{"formula": "α-Al2O3", "sg": "R-3c", "case": "C on O's site next to Zr on Al's site, charge -1, C1 symmetry", "xc": "HSE06 at r2SCAN's lattice", "mean distance from C to 2 Al neighbours (for the defect's C) [Å]": 1.870}